Computed values

r2SCAN+rVV10 predicts that a gain peak (mostly the bend of NH bonded to two Si) in the infrared difference spectrum (after less before, reacting groups only, field normal to the surface, 20 cm-1 line width) of the step N-H* + SiMe3(NMe2) → N-SiMe3* + HNMe2 on β-Si3N4(10-10) with 4.5 NH2 and 4.5 NH per nm² (1.3 nm² cell) (remark: not checked against measurements; the product may have lower forms) has an infrared intensity gained (per cell, as that of one line of the same height) of 78 km/mol.
r2SCAN+rVV10 predicts that a gain peak (mostly the antisymmetric deformation of CH3 bonded to N) in the infrared difference spectrum (after less before, reacting groups only, field normal to the surface, 20 cm-1 line width) of the step SiMe3(NMe2) → SiMe3* + NMe2* on MgO(100) (bare) (lateral cell size 1.4 nm²) (remark: not checked against measurements; the product may have lower forms) has an infrared intensity gained (per cell, as that of one line of the same height) of 2.4 km/mol.
r2SCAN+rVV10 predicts that a gain peak (mostly the antisymmetric deformation of CH3 bonded to C; the lower in wavenumber of 2 such) in the infrared difference spectrum (after less before, reacting groups only, field normal to the surface, 20 cm-1 line width) of the step O-H* + Hf(MeCp)2Me(OMe) → O-Hf(MeCp)2Me* + MeOH on (101)-oriented alpha-cristobalite SiO₂ with 4.9 Q3 Si-OH surface sites per nm² (lateral cell size 1.6 nm²) (remark: not checked against measurements; the product may have lower forms) has an infrared intensity gained (per cell, as that of one line of the same height) of 5.0 km/mol.
r2SCAN+rVV10 predicts that a gain peak (mostly the antisymmetric C-H stretch of CH3 bonded to C; the lower in wavenumber of 2 such) in the infrared difference spectrum (after less before, reacting groups only, field normal to the surface, 20 cm-1 line width) of the step O-H* + AlEt3 → O-AlEt2* + C2H6 on HfO₂(-111) (monoclinic, hydroxylated, terminal OH 2.3/nm², bridging OH 2.3/nm²) (lateral cell size 1.3 nm²) (remark: not checked against measurements; the product may have lower forms) has an infrared intensity gained (per cell, as that of one line of the same height) of 76 km/mol.
r2SCAN+rVV10 predicts that a gain peak (mostly the antisymmetric C-H stretch of CH3 bonded to Si) in the infrared difference spectrum (after less before, reacting groups only, field normal to the surface, 20 cm-1 line width) of the step SiMe3* → SiMe2* + Me* (earlier: SiMe3(NMe2) dissociates at its bond to NMe2) on bare iridium (111) substrate (lateral cell size 1.0 nm²) (remark: not checked against measurements; the product may have lower forms) has an infrared intensity gained (per cell, as that of one line of the same height) of 1.9 km/mol.
r2SCAN+rVV10 gives a gain peak (mostly the Si-H stretch of SiH bonded to two Cl and Si) in the infrared difference spectrum (after less before, reacting groups only, field normal to the surface, 20 cm-1 line width) of the step SiHCl3(g) → SiHCl2* + Cl* (at two neighbouring top atoms (bare Si and bare Si)) on Si(111) surface with all other sites capped by H (lateral cell size 1.2 nm²) (remark: not checked against measurements; the product may have lower forms) an infrared intensity gained (per cell, as that of one line of the same height) of 1.2 km/mol.